formula  symmetry  functional  result
Ti-Mo-Al compound Ti3MoAl2  P-3m1  phonons alone in r²SCAN, at 300 K  electron mean free path at 300 K 8.5 nm; phonon-limited electrical resistivity at 300 K 59.98 μΩ·cm
Ti2C (dititanium carbide)  Fd-3m  phonons alone in r²SCAN, at 300 K  electron mean free path at 300 K 9.5 nm; phonon-limited electrical resistivity at 300 K 27.22 μΩ·cm
BCNb2  Cmcm  phonons alone in r²SCAN, at 300 K  electron mean free path at 300 K 5.4 nm; phonon-limited electrical resistivity at 300 K 28.71 μΩ·cm
Y-Ag-Bi compound YAgBi2  P4/nmm  phonons alone in PBEsol, at 300 K  electron mean free path at 300 K 11.6 nm